Simulation summary

HSE run on gallium arsenide (GaAs), silicon substitutional on arsenic complexed with a silicon substitutional on arsenic, charge -1, spin 1/2, about C2v symmetry, nucleus: As with 4 Ga at 2.44 to 2.48 Å, 4.01 Å from the atom with the most spin, mean of 4 alike (remark: probably depends on the cell's size; the isotropic part lacks core polarization; in a test radical the isotropic part was over 25% off the all-electron value) finished: ⁷⁵As isotropic hfcc = 3.50 MHz, ⁷⁵As anisotropic HFCC (A∥ − A_iso)/2 = 6.43 MHz